Computed values

| Crystal | Symmetry | System | Theory | Remark | Result |
|---|---|---|---|---|---|
| PtCoB2 | I-4m2 | +1.5% biaxial strain in the (001) plane, other dimensions held | CHGNet 0.3.0 (machine-learned potential) | - | energy relative to the unstrained cell 7.237 meV/atom; mean in-plane stress, positive in tension 7.889 GPa |
| Ag2TaNbO6 | R3 | - | PBE | doubtful: it includes the strain energy of another functional's geometry | formation energy -1.90 eV/atom |
| NaKClI | R3m | 2 GPa | r2SCANh | - | calculated smallest direct gap 4.786 eV |
| SnSSe | - | sheet, +2.4% uniaxial strain along a shortest lattice vector, other dimensions held | optB88-vdW | doubtful | electron affinity 6.12 eV |